Calculated properties

At the DFT (r2SCAN) level, a Si dangling bond (backed by three Si, a centre of the Pb family) near the interface of (110) silicon with a SiO$_{2}$ overlayer (0.9 Å into the Si from interface 1, total charge 0, reaction: Si• + NH3 → Si-NH2 + H) (remark: one path at one site in one model; the released atom ends up bonded, not free; an end point may not be fully relaxed; not checked against measurements) shows an E$_{FS}$ relative to neutral DB + NH$_{3}$(g) of 0.37 eV.
According to DFT (r2SCAN), a Si DB with three Si nearest neighbours near the interface of Si(001)/SiO$_{2}$/HfO$_{2}$ (0.6 Å into the Si from interface 4, the lower (001) face of Si against SiO2, total charge 0, reaction: Si• + NH3 → Si-NH2 + H) (remark: one path at one site in one model; the released atom ends up bonded, not free; the bonds that change differ from those named; the products have a lower arrangement; not checked against measurements) has an E$_{FS}$ relative to neutral DB + NH$_{3}$(g) of 0.86 eV.
According to r²SCAN+rVV10, an unsaturated Si bond (backing atoms Ge, Ge, O) in the vicinity of the boundary between HfO$_{2}$/SiO$_{2}$ and Si$_{0.75}$Ge$_{0.25}$(001) constrained to the Si in-plane lattice parameter (0.4 Å into the Si0.75Ge0.25 from interface 4, the lower (001) face of Si0.75Ge0.25 against SiO2, total charge 0, reaction: Si• + NH3 → Si-NH2 + H) (remark: one path at one site in one model; the bonds that change differ from those named; the end was held apart, and is no minimum; the released atom ends up bonded, not free; not checked against measurements) has an E$_{FS}$ relative to neutral DB + NH$_{3}$(g) of -0.26 eV.